Calculated properties

Q: What does PBEsol with ACBN0's U's give for triclinic Tl4Nb2S11 (thallium niobium sulfide) (P-1) (geometry: r2SCAN-rVV10)?
A: The computed energy gap is 1.29 eV.

Task: estimate the PBEsol result for orthorhombic NaB15 (sodium boride) (Imma).
Answer: computed energy gap 0.00 eV